Task: estimate the r²SCAN+rVV10 result for TlCs2P7 (space group Cc).
Answer: pressure dependence of the mean index of refraction d⟨n⟩/dP 146.77 10⁻³ per GPa, maximum stress-optic coefficient 161.2 per TPa, maximum acousto-optic figure of merit M_2 for longitudinal waves 628.45 10⁻¹⁵ s³/kg and largest Brillouin scattering figure of merit n⁷p²/ρv 3873.2 10⁻⁹ m² s/kg